BiTaSe4, sheet by DFT (PBEsol) → lattice constant a 3.549 angstrom, b 6.780 angstrom, average nearest-neighbour interatomic distance 2.617 angstrom, vertical distance between the top and bottom atoms 3.458 angstrom, mean nearest-neighbour (NN) distance of bismuth for a coordination number of 6 2.935 angstrom